Within HSE, InGa2AlO6 (C2/c) is found to have a calculated direct gap Eg^dir of 3.88 eV.
Within r²SCAN, the (102) surface of HfPdAl (Amm2) is found to have a γ_surf of 1.92 J m⁻².
Cu6InO8 (Fm-3m) (transition: Curie) was studied in r2SCAN disordered spins, where its mean-field TC from the disordered local moment (DLM) state equals 126 K.
Within r²SCAN, a (0 0 1) slab of Hf3MoZn2 (Cmmm) is found to have a γ_surf of 1.80 J m⁻².